DFT results

With r2SCAN meta-GGA, we obtain for CsBe2PH2 in Cmcm a size of the Be NMR quadrupolar coupling CQ of 0.341 MHz, a highest-frequency Be NQR line of 0.177 MHz, an EFG tensor eigenvalue Vzz for P of 0.46 ×10²¹ V/m², a P-site field-gradient asymmetry parameter of 0.75, an EFG tensor eigenvalue Vzz for H of -0.66 ×10²¹ V/m² and a H-site field-gradient asymmetry parameter of 0.42.